DFT results

formula	case	method	remark	A_iso(¹H) [MHz]	¹H hyperfine coupling tensor principal component (smallest in magnitude) [MHz]	principal hyperfine parameter Aii of ¹H (second largest in magnitude) [MHz]	¹H hyperfine coupling tensor principal component (largest in magnitude) [MHz]
amorphous InGaZnO4 of low density (5.53 g/cm³)	H atom (neighbours Zn at 1.62 Å (which has 3 O), Zn at 1.69 Å (3 O); nearest O at 2.75 and 2.84 Å) at an O vacancy holding one H (charge 0; as H on metal; the missing O was bonded to 1 In and 2 Zn; nearest metals Zn at 1.3 Å, Zn at 2.1 Å, In at 2.1 Å, Ga at 3.1 Å and Zn at 3.7 Å)	HSE06 on r²SCAN geometries	not checked against measurements; a learned potential made the glass; it may ionize in a larger cell; this form is never the stable one in HSE06	90	87.0	88.0	95.0